Calculations on Ti2Co3Ir3 (space group Pmmm) with r2SCAN + SOC yield an anisotropy constant K of 4.25 MJ/m³ and a MCA energy of 0.93 meV per magnetic atom.
Calculations on La₃Ag₂Sn₄ intermetallic (space group C2/m, #12) with r2SCAN yield a shear modulus of 33.7 GPa, a Young modulus of 86.3 GPa, a negative ratio of transverse to axial strain of 0.28, a ρ of 7.40 g/cc, a bulk modulus B of 64.2 GPa and an A^U of 0.89.
With r2SCAN, we obtain for P₂SZr₆ (space group C2/m, #12) a real part ε1 of the complex permittivity for 633 nm light of 0.81 and a dielectric loss factor ε″ at 633 nm wavelength of 19.
Calculations on Zr5Al (space group P4/mmm) with r2SCAN yield an interband contribution to ε2 at 0.5 eV of 83, an interband contribution to ε2 at 0.75 eV of 55, an interband contribution to ε2 at 1 eV of 42, an interband contribution to ε2 at 1.25 eV of 33, an interband contribution to ε2 at 1.5 eV of 26 and an interband contribution to ε2 at 2 eV of 19.
With r2SCAN, we obtain for ScPdGe (space group P-6m2) an electronic density of states at the Fermi level N(EF) of 0.44 per eV per atom.
With r2SCAN, we obtain for TaVRu₂ intermetallic (space group P4/mmm, #123) a bare conduction-electron plasma energy Ep of 5.61 eV, a lowest principal unscreened plasma frequency of 4.65 eV, a lowest plasmon energy of 10.30 eV, a total solar absorptance of an opaque surface of 38 %, a T_vis of a 10 nm film of 12 % and a spectral width of the indefinite-permittivity range of 0.00 eV.
With r2SCAN, we obtain for the iron germanide Fe₅Ge (space group P3̄m1, #164) an interband contribution to ε2 at 0.5 eV of 52, an interband contribution to ε2 at 0.75 eV of 45, an interband contribution to ε2 at 1 eV of 38, an interband contribution to ε2 at 1.25 eV of 29, an interband contribution to ε2 at 1.5 eV of 26 and an interband contribution to ε2 at 2 eV of 16.
Calculations on Tl3Bi3NpS8 (space group R-3m) with HSE06 yield a calculated Eg (direct) of 1.21 eV.
Calculations on PdPtTe4 (space group P2/m) with r2SCAN+rVV10 yield a K0 of 59 GPa.
With r2SCAN+rVV10, we obtain for BrF₂HgRb (space group P2₁/m, #11) a n(F 2p) per atom summed over filled states of 5.8 and a VBM-referenced center of mass of the occupied F 2p partial DOS of -1.88 eV.
With r2SCAN, we obtain for yttrium borate (space group P1̄, #2) a single-crystal elastic constant C45 of 1.4 GPa, a single-crystal elastic constant C46 of -4.2 GPa and a single-crystal elastic constant C56 of -6.8 GPa.
Calculations on Sc₄ZrRh₅ intermetallic (space group P4/mmm, #123) with r2SCAN yield a K0 of 147 GPa.
Calculations on C₇H₅NO₅Sr (space group P1̄, #2) with HSE06 yield a calculated VBM–CBM gap of 4.27 eV.
Calculations on the copper gallium germanide Cu₆GaGe (space group Pmm2, #25) with r2SCAN yield a copper 3d density of states at the Fermi energy per eV per copper atom of 0.11, a gallium 4s density of states at the Fermi energy per eV per gallium atom of 0.093, a gallium 4p density of states at the Fermi energy per eV per gallium atom of 0.45, a germanium 4s density of states at the Fermi energy per eV per germanium atom of 0.083 and a germanium 4p density of states at the Fermi energy per eV per germanium atom of 0.44.
Calculations on Y3MgPd4 (space group P4/mmm) with r2SCAN yield a single-crystal elastic constant C11 of 144 GPa, a single-crystal elastic constant C12 of 68.8 GPa, a single-crystal elastic constant C13 of 70.8 GPa, a single-crystal elastic constant C33 of 139 GPa, a single-crystal elastic constant C44 of 27.7 GPa and a single-crystal elastic constant C66 of 34.5 GPa.
Calculations on AsPtSe₂Y₄ (space group P2/m, #10) with r2SCAN yield a bare conduction-electron plasma energy Ep of 2.72 eV, a lowest principal unscreened plasma frequency of 2.29 eV, a lowest plasmon energy of 15.50 eV, a total solar absorptance of an opaque surface of 61 %, a T_vis of a 10 nm film of 59 % and a spectral width of the indefinite-permittivity range of 0.00 eV.